Calculated properties

compound	case	theory	remark	result
H-terminated Si(100)-(2×1) with one H per dimer atom	reaction Si-H* + Hf(NEtMe)4 → Si-Hf(NEtMe)3* + HNEtMe (ligand exchange on a hydrogen-ended surface), surface cell area 1.18 nm²	HSE06-D3(BJ)//r2SCAN+rVV10	not checked against measurements	adsorption energy before reaction (negative if bound) -0.98 eV; reaction energy (from the separated reactants to the separated products) -0.32 eV; reaction energy (from the separated reactants to the separated products, at the best site found) -0.61 eV; reaction energy (from the separated reactants to the adsorbed products, before desorption) -0.65 eV; desorption energy of the gaseous product 0.33 eV
low-cristobalite SiO₂(101) carrying 4.9 single silanol (≡Si–OH) sites per nm²	etch step (*O)3SnF + HF(g) → (*O)2SnF2···*OH (HF adding across the Sn-O back bond; Sn in place of the reacting Si atom), 1.63 nm² supercell	RPBE//r2SCAN+rVV10	not checked against measurements; a lower adsorbed state, with the proton already passed, may exist	adsorption energy before reaction (negative if bound) -0.11 eV